{"compound": "NbLa₃O₇(101)", "space_group": "No. 63", "system": "terminated by a half-occupied layer of O, with O and O beneath", "method": "r2SCAN", "surface energy [J/m2]": 0.83}
{"compound": "La₅N₄F(013)", "space_group": "No. 71", "system": "terminated by a half-occupied layer of F, with La beneath", "method": "r2SCAN", "surface energy [J/m2]": 1.07}
{"compound": "SnAg₂Te₃(100)", "space_group": "No. 36", "system": "AgTe-terminated, with SnTe beneath", "method": "r2SCAN+rVV10", "surface energy [J/m2]": 0.27}
{"compound": "ZnBa₂S₃(100)", "space_group": "No. 62", "system": "Ba-terminated, with S and S beneath, from the bulk band edges", "method": "r2SCAN+rVV10", "ionization energy [eV]": 3.98}